First-principles data

- AgNiF$_3$ (silver nickel fluoride) (R-3): r²SCAN+U calculated bandgap energy 2.03 eV
- chalcopyrite-type CuPN$_2$: mBJ calculated TB-mBJ bandgap 2.26 eV
- CsTlSn$_2$Te$_6$ (cesium thallium tin telluride) (P3$_1$): HSE calculated bandgap energy 1.50 eV
- ordered Mg$_{0.5}$Zn$_{0.5}$TiO$_3$ (R-3): r²SCAN calculated bandgap energy 3.68 eV